DFT results

trigonal Pb2SeSnTe2 (P3m1) by HSE06 => calculated widest DOS gap near the Fermi level EF 0.766 eV, calculated HOMO-LUMO gap 0.766 eV
La4SnSbSe2 (P2/m), neutral La vacancy (next to 1 Sb, 3 Se and 2 Sn), 32-atom cell, from the pure elements by AM05 (remark: doubtful: it includes the strain energy of another functional's geometry) => defect formation enthalpy ΔHf 3.76 eV
trigonal Hf2S4Se2Ta (P3m1), Fe dopant on a Ta site (FeTa), 1 in 4 by rVV10 => DOS within ~0.4 eV of EF 0.238 states/eV per atom
V3Pd2 (I4/mmm), neutral Pd vacancy, 25-atom cell, V-rich by TM (remark: doubtful: it includes the strain energy of another functional's geometry) => defect formation enthalpy ΔHf 1.88 eV
monoclinic BaPd2Pt (C2/m) by r²SCAN => unit-cell edge length a 9.777 Å, unit cell dimension b 5.645 Å, lattice constant c 9.465 Å
titanite-type AlCaO5Ta by SCAN+rVV10 => calculated widest DOS gap near the Fermi level EF 4.376 eV, calculated HOMO-LUMO gap 4.376 eV
monoclinic Ge2Pd3RuSi2 (Pm) by optPBE-vdW => DOS within ~0.4 eV of EF 0.325 states/eV per atom, RuPd3Ge4–RuPd3Si4 mixing energy (Pm endmembers as reference) 22.35 meV atom⁻¹
orthorhombic O4TiV(110) (Pmc2_1), 10.4 Å film by HSE06 => ionization energy 7.02 eV
monoclinic potassium hexafluoroarsenate(V) (C2/m), (001)-oriented surface, 12.6 Å film by r²SCAN => ionization energy 10.15 eV
rhombohedral HfS6VZr (R3), two-dimensional structure, 2 layers by HSE06+D3(BJ) => magnetic moment 0.11 μ_B/atom
La2BiO2 (I4/mmm), N substituting for O, 1 in 10 by r²SCAN => unit-cell edge length a 4.071 Å, lattice constant c 14.55 Å, ⟨d⟩ from the doped site to its 4 NNs 2.323 Å, volume change per atom 1.943 %
monoclinic Ag3CuHf2P4 (Cm) by PBEsol => DOS within ~0.4 eV of EF 0.163 states/eV per atom
MnP-type RhSb(001), 12.6 Å film by HSEsol (remark: doubtful: it includes the strain energy of another functional's geometry) => surface formation energy 1.26 J m-2
H-phase AlNTi2, P dopant on a N site (PN), 1 in 8 by HSE06 => DOS within ~0.4 eV of EF 0.330 states/eV per atom
triclinic Cu3O8Ta2 (P-1) by SevenNet-0 (machine-learned potential) (remark: not the ground state) => bulk modulus K 78 GPa
orthorhombic In4NiPd (Fmmm), neutral interstitial In (In(i)), 24-atom cell by r²SCAN => DOS within ~0.4 eV of EF 0.403 states/eV per atom